First-principles data

HSE03 predicts that the Pd-Mg compound PdMg₅ (space group P6̄2m) has a density of states within about 0.2 eV of the Fermi energy of 0.336 states/eV per atom. rMS-RPBEl gives the Ta-Pt compound TaPt (space group P4/nmm) a density of states within about 0.2 eV of the Fermi energy of 0.450 states/eV per atom, a mean Fermi speed of 5.703 10⁵ m/s and a total energy with respect to the P4/mmm structure of 68.29 meV/atom. DFT-LDA gives Cr2Co (space group Fd-3m) (remark: doubtful: the average over energy may be far from the value at the Fermi level itself, and can even change the other way) a density of states within about 0.2 eV of the Fermi energy of 1.057 states/eV per atom. optB88-vdW gives zirconium titanium silicide (ZrTiSi) (space group I4/mmm) a density of states within about 0.2 eV of the Fermi energy of 0.957 states/eV per atom. DFT-LDA gives calcium magnesium germanide (CaMgGe₃) (space group Pmn2₁) a density of states within about 0.2 eV of the Fermi energy of 0.142 states/eV per atom. HSE predicts that ordered W₂.₅Mo₀.₅Si (space group P4̄m2) has a density of states within about 0.2 eV of the Fermi energy of 0.324 states/eV per atom. GGA-PBEsol gives lead silicide (PbSi₃) (space group C2/m) a density of states within about 0.2 eV of the Fermi energy of 0.120 states/eV per atom. r²SCAN predicts that YNb2Ge2 (space group I4/mmm) has a density of states within about 0.2 eV of the Fermi energy of 0.280 states/eV per atom, a Drude ħω_p (rms average over x, y and z) of 3.992 eV, a basal-plane Drude plasma energy ħω_p of 4.594 eV, a (ρλ)_avg over directions of 20.61 10⁻¹⁶ Ω m², an in-plane ρλ product of 16.58 10⁻¹⁶ Ω m² and a ρ0λ along c of 40.17 10⁻¹⁶ Ω m². optB88-vdW gives the Sr-Ca-Zn-Ga compound SrCa₂Zn₂Ga₂ (space group R3̄m) a density of states within about 0.2 eV of the Fermi energy of 0.396 states/eV per atom. LAK gives Ti₄CSb₂P (space group P3̄m1) a density of states within about 0.2 eV of the Fermi energy of 0.635 states/eV per atom. r²SCAN gives YHfNi4Ga2 (space group P-6m2) a density of states within about 0.2 eV of the Fermi energy of 0.618 states/eV per atom. WC gives zirconium nickel silicide (Zr₂NiSi₂) (space group P4/mbm) a density of states within about 0.2 eV of the Fermi energy of 0.472 states/eV per atom. MS-B86bl gives HfSnS2Te2 (space group P3m1) a density of states within about 0.2 eV of the Fermi energy of 0.216 states/eV per atom. revTPSS predicts that rhodium silicide (RhSi₂) (space group Fm3̄m) has a density of states within about 0.2 eV of the Fermi energy of 0.324 states/eV per atom and a mean Fermi speed of 8.411 10⁵ m/s. HSEsol+SOC predicts that Ti₂Pd₂NiCuZn₂ (space group P4̄m2) has a density of states within about 0.2 eV of the Fermi energy of 0.563 states/eV per atom. optB88-vdW predicts that vanadium molybdenum sulfide (VMoS₄) (space group Pm) has a density of states within about 0.2 eV of the Fermi energy of 0.558 states/eV per atom. rVV10 gives PtAlF6 (space group C2/m) (on the lattice of PtInF6) (remark: doubtful: the average over energy may be far from the value at the Fermi level itself, and can even change the other way) a density of states within about 0.2 eV of the Fermi energy of 0.690 states/eV per atom. GGA-PBEsol predicts that In3GaSb4 (space group R-3m) has a density of states within about 0.2 eV of the Fermi energy of 0.597 states/eV per atom. DFT-LDA predicts that barium gallium oxide (Ba₂GaO₄) (space group I4/mmm) has a density of states within about 0.2 eV of the Fermi energy of 1.165 states/eV per atom. LAK predicts that hafnium copper arsenide (Hf₂CuAs₄) (space group P4̄m2) has a density of states within about 0.2 eV of the Fermi energy of 0.167 states/eV per atom. HSE gives TiNbMoAl (space group P4mm) (+5.4% shear strain between [001] and [110]) a density of states within about 0.2 eV of the Fermi energy of 0.303 states/eV per atom, a mean Fermi speed of 3.482 10⁵ m/s, an E_strained − E_unstrained of 11.90 meV/atom and a shear stress σs of 4.385 GPa. WC predicts that TiRuNiAl (space group F-43m) (on the lattice of HfRuNiAl) has a density of states within about 0.2 eV of the Fermi energy of 0.797 states/eV per atom, a mean Fermi speed of 3.128 10⁵ m/s and a highest spin magnetic moment among all atomic sites of 0.000 μ_B. optB88-vdW gives Cu3Te2 (space group P4mm) (on the lattice of Ag3Te2) (remark: doubtful: a control may not isolate what it is meant to, or may not be quite as described) a density of states within about 0.2 eV of the Fermi energy of 0.531 states/eV per atom. GGA-PBEsol predicts that the Cd-Pb-Bi compound CdPbBi₂ (space group I4̄2d) has a density of states within about 0.2 eV of the Fermi energy of 0.213 states/eV per atom. LAK gives the Ba-Au-Cu compound Ba₂AuCu (space group Amm2) (lattice parameters set to Ca₂AuCu values) a density of states within about 0.2 eV of the Fermi energy of 0.829 states/eV per atom and a mean Fermi speed of 3.990 10⁵ m/s. DFT-LDA gives the Ca-Ir-Zn compound CaIrZn (space group Imma) a density of states within about 0.2 eV of the Fermi energy of 0.664 states/eV per atom. GGA-PBEsol gives ZrAuBr6 (space group P-1) a density of states within about 0.2 eV of the Fermi energy of 0.567 states/eV per atom. DFT-LDA predicts that lanthanum copper oxide (LaCuO₃) (space group R3̄c) (-1% (101̄0) biaxial strain) has a density of states within about 0.2 eV of the Fermi energy of 0.258 states/eV per atom, an E_strained − E_unstrained of 1.738 meV/atom and a direction-averaged in-plane stress σip (positive for tension) of -2.673 GPa. GGA-PBEsol predicts that TiAg2In (space group F-43m) has a density of states within about 0.2 eV of the Fermi energy of 0.645 states/eV per atom, a mean Fermi speed of 3.127 10⁵ m/s, a G_VRH of 28.08 GPa, an E_VRH of 77.85 GPa, a C11 of 120.1 GPa and a C12 of 111.2 GPa. r²SCAN gives Sc3Cu2Zn (space group P4/mmm) a density of states within about 0.2 eV of the Fermi energy of 0.628 states/eV per atom. GGA-PBEsol gives the Ti-Mo compound Ti₃Mo₅ (space group Cmmm) a density of states within about 0.2 eV of the Fermi energy of 1.236 states/eV per atom, a G_VRH of 41.59 GPa, an E_VRH of 117.0 GPa, a ν (Hill average) of 0.407, a longitudinal sound velocity vl (polycrystalline) of 5.582 km/s and a polycrystalline transverse sound velocity of 2.213 km/s. HSE predicts that Hf₂W₃CN₄ (space group P3m1) has a density of states within about 0.2 eV of the Fermi energy of 0.299 states/eV per atom.